DFT results

4H-carborundum, oxygen–beryllium defect pair (Oᵢ–Be_Si) by hybrid DFT (HSE06) (remark: Be_Si–O_i can rearrange into a lower defect) => association energy (Be_Si⁻¹ + Oᵢ⁺¹ → (Be_Si–Oᵢ)⁰, energy released on pairing) 2.58 eV, association energy (Be_Si⁻¹ + Oᵢ⁰ → (Be_Si–Oᵢ)⁻¹, energy released on pairing) 1.58 eV, association energy (Be_Si⁻² + Oᵢ⁰ → (Be_Si–Oᵢ)⁻², energy released on pairing) 0.86 eV
bixbyite diindium trioxide, vacancy–titanium defect pair (VO–TiIn) by hybrid DFT (HSE06) => association energy (Fermi level at the host's own trapped hole's level, energy released on pairing) -0.30 eV, association energy (Fermi energy at mid-gap, energy released on pairing) -0.30 eV, association energy (Fermi energy at the conduction band edge, energy released on pairing) -0.18 eV, association energy (neutral pair from neutral constituents, energy released on pairing) -0.18 eV
monoclinic zirconium(IV) oxide, scandium–calcium defect pair (ScZr–CaZr) by DFT (r2SCAN) (remark: the host may rearrange around Ca_Zr–Sc_Zr(0); the host may rearrange around Ca_Zr(0)) => association energy (Ca_Zr⁰ + Sc_Zr⁰ → (Ca_Zr–Sc_Zr)⁰, energy released on pairing) 0.69 eV
tetragonal HfSiO₄ (hafnium(IV) silicate) (I4₁/amd, no. 141), vacancy–phosphorus defect pair (VSi–PSi) by hybrid DFT (HSE06) (remark: P_Si–v_Si(-5) has rearranged away from the named sites; P_Si–v_Si(-5) may not be converged; P_Si–v_Si can rearrange into a lower defect; v_Si(-4) may not be converged; v_Si can rearrange into a lower defect) => association energy (P_Si⁻¹ + V_Si⁻⁴ → (P_Si–V_Si)⁻⁵, energy released on pairing) -0.69 eV
alpha-aluminum(III) oxide, hydrogen–carbon defect pair (Hᵢ–C_Al) by hybrid DFT (HSE06) (remark: C_Al–H_i(-4) can rearrange into a lower defect; some electrons of C_Al–H_i(-4) may be the host's own; C_Al–H_i(-4) may not be converged; the host may rearrange around C_Al(-3)) => association energy (Fermi energy at the conduction band edge, energy released on pairing) 2.04 eV
β-gallium sesquioxide (C2/m, no. 12), nitrogen–nitrogen defect pair (NO–NO) by DFT (r2SCAN) => association energy (N_O⁺¹ + N_O⁺² → (N_O–N_O)⁺³, energy released on pairing) 2.87 eV, association energy (N_O⁺¹ + N_O⁺¹ → (N_O–N_O)⁺², energy released on pairing) 2.48 eV, association energy (N_O⁰ + N_O⁰ → (N_O–N_O)⁰, energy released on pairing) 1.60 eV, association energy (N_O⁻¹ + N_O⁻¹ → (N_O–N_O)⁻², energy released on pairing) -0.44 eV
monoclinic hafnium(IV) oxide, fluorine–lanthanum defect pair (Fᵢ–La_Hf) by hybrid DFT (HSE06) (remark: the host may rearrange around La_Hf–F_i(0); the host may rearrange around F_i(0); F_i can rearrange into a lower defect) => association energy (La_Hf⁰ + Fᵢ⁰ → (La_Hf–Fᵢ)⁰, energy released on pairing) 2.40 eV
ZnO (zinc monoxide), tin–tin defect pair (SnZn–SnZn) by PBE0 => association energy (Sn_Zn⁺¹ + Sn_Zn⁺¹ → (Sn_Zn–Sn_Zn)⁺², energy released on pairing) 0.16 eV
wurtzite GaN (P63mc), Be on Ga's site next to a vacancy of Ga by hybrid DFT (HSE06) (remark: Be_Ga–v_Ga can rearrange into a lower defect) => association energy (Be_Ga⁻¹ + V_Ga⁰ → (Be_Ga–V_Ga)⁻¹, energy released on pairing) 0.27 eV, association energy (Be_Ga⁻¹ + V_Ga⁻¹ → (Be_Ga–V_Ga)⁻², energy released on pairing) -0.02 eV, association energy (Be_Ga⁻¹ + V_Ga⁻² → (Be_Ga–V_Ga)⁻³, energy released on pairing) -0.35 eV
zinc-blende SiGe (F-43m), C on Si's site next to interstitial H, an ordered alloy by hybrid DFT (HSE06) (remark: C_Si–H_i(+1) can rearrange into a lower defect; C_Si–H_i can rearrange into a lower defect; C_Si(0) can rearrange into a lower defect) => association energy (C_Si⁰ + Hᵢ⁺¹ → (C_Si–Hᵢ)⁺¹, energy released on pairing) 0.85 eV
Si (elemental silicon), lithium–vacancy defect pair (Liᵢ–V_Si) by hybrid DFT (HSE06) (remark: the atom fills the vacancy; the host may rearrange around v_Si(-2)) => association energy (Fermi energy at the conduction band edge, energy released on pairing) 1.51 eV
AlN (aluminium nitride), nitrogen–sulfur defect pair (Nᵢ–S_N) by hybrid DFT (HSE06) (remark: S_N–N_i(+4) has rearranged away from the named sites; S_N–N_i(+4) may not be converged) => association energy (Fermi energy at the valence band edge, energy released on pairing) -0.58 eV
rutile TiO2 (P42/mnm), Ga on Ti's site next to Mg on Ti's site by hybrid DFT (HSE06) (remark: sensitive to the host's soft mode) => association energy (Fermi energy at mid-gap, energy released on pairing) 0.07 eV, association energy (Fermi level at the host's own trapped electron's level, energy released on pairing) 0.07 eV
quartz (silicon(IV) oxide) (P3₂21, no. 154), vacancy–zirconium defect pair (VSi–ZrSi) by hybrid DFT (HSE06) (remark: Zr_Si–v_Si(-4) can rearrange into a lower defect; Zr_Si–v_Si(-4) has rearranged away from the named sites; Zr_Si–v_Si(-4) may not be converged; Zr_Si–v_Si can rearrange into a lower defect; v_Si(-4) may not be converged) => association energy (Fermi energy at the conduction band edge, energy released on pairing) 1.18 eV
cubic CaF₂ (calcium difluoride) (Fm-3m, no. 225), oxygen–sodium defect pair (OF–NaCa) by DFT (r2SCAN) (remark: the host may rearrange around Na_Ca–O_F(0); the host may rearrange around O_F(+1)) => association energy (Na_Ca⁻¹ + O_F⁺¹ → (Na_Ca–O_F)⁰, energy released on pairing) 0.92 eV
hexagonal lanthanum sesquioxide (P-3m1, no. 164), zirconium–nitrogen defect pair (ZrLa–NO) by hybrid DFT (HSE06) => association energy (N_O⁻¹ + Zr_La⁺¹ → (N_O–Zr_La)⁰, energy released on pairing) 0.53 eV, association energy (N_O⁻¹ + Zr_La⁻¹ → (N_O–Zr_La)⁻², energy released on pairing) 0.27 eV
Ge (germanium), fluorine–fluorine defect pair (Fᵢ–Fᵢ) by hybrid DFT (HSE06) => association energy (Fermi energy at the valence band edge, energy released on pairing) 0.71 eV, association energy (Fermi energy at mid-gap, energy released on pairing) 0.44 eV, association energy (Fermi energy at the conduction band edge, energy released on pairing) -0.16 eV, association energy (neutral pair from neutral constituents, energy released on pairing) 1.19 eV
sinoite (disilicon dinitride oxide), nitrogen–boron defect pair (NO–BSi) by hybrid DFT (HSE06) => association energy (Fermi energy at the valence band edge, energy released on pairing) 1.85 eV, association energy (Fermi energy at mid-gap, energy released on pairing) -0.84 eV, association energy (Fermi energy at the conduction band edge, energy released on pairing) -1.28 eV, association energy (neutral pair from neutral constituents, energy released on pairing) 1.11 eV
BN (F-43m), C on N's site next to a vacancy of B by PBE0 (remark: C_N–v_B can rearrange into a lower defect) => association energy (C_N⁰ + V_B⁰ → (C_N–V_B)⁰, energy released on pairing) 2.14 eV, association energy (C_N⁻¹ + V_B⁰ → (C_N–V_B)⁻¹, energy released on pairing) 1.06 eV, association energy (C_N⁻¹ + V_B⁻¹ → (C_N–V_B)⁻², energy released on pairing) 0.62 eV
beta-Si3N4 (P63/m), Mg on Si's site next to Mg on Si's site by PBE0 (remark: Mg_Si–Mg_Si(-4) may not be converged) => association energy (Mg_Si⁻² + Mg_Si⁻² → (Mg_Si–Mg_Si)⁻⁴, energy released on pairing) -2.41 eV
rutile GeO2 (P42/mnm), As on Ge's site next to a vacancy of Ge by hybrid DFT (HSE06) (remark: As_Ge–v_Ge(+1) can rearrange into a lower defect; the host may rearrange around As_Ge–v_Ge(+1); As_Ge–v_Ge can rearrange into a lower defect; v_Ge(0) can rearrange into a lower defect; the host may rearrange around v_Ge(0); v_Ge can rearrange into a lower defect) => association energy (As_Ge⁺¹ + V_Ge⁰ → (As_Ge–V_Ge)⁺¹, energy released on pairing) 0.41 eV
bixbyite yttrium sesquioxide, hydrogen–aluminum defect pair (Hᵢ–Al_Y) by hybrid DFT (HSE06) => association energy (Al_Y⁺¹ + Hᵢ⁺¹ → (Al_Y–Hᵢ)⁺², energy released on pairing) 0.38 eV, association energy (Al_Y⁰ + Hᵢ⁺¹ → (Al_Y–Hᵢ)⁺¹, energy released on pairing) 0.60 eV, association energy (Al_Y⁰ + Hᵢ⁻¹ → (Al_Y–Hᵢ)⁻¹, energy released on pairing) -0.09 eV
rutile SnO2 (P42/mnm), In on Sn's site next to Zn on Sn's site by hybrid DFT (HSE06) => association energy (Fermi energy at the conduction band edge, energy released on pairing) -0.75 eV